{"formula": "the gas-phase dissociative electron attachment e⁻ + MoBr2 → MoBr⁻ + Br", "xc": "ωB97M-V//ωB97X-D3(BJ)", "remark": "not checked against measurements", "0 K thermochemical limit for the reaction [eV]": 1.98}